DFT results

Q: What does r2SCAN meta-GGA give for cubic Li2IrGa in F-43m, cubic?
A: The absorption of a small sphere in water (400 to 700 nm) is 20 μm²/μm³ and the absorption of a small sphere in water (700 to 1350 nm) is 4.0 μm²/μm³.

Q: What does r2SCAN meta-GGA give for orthorhombic RbTb2CuS4 in Cmcm, orthorhombic (remark: 4f levels left out)?
A: The energy above hull is 0.0 meV/atom and the density is 5.24 g/cm³.